DFT results

1. Rb8Br3Cl4 (space group #12): r2SCAN+rVV10 net spin moment 0.00 Bohr magnetons per atom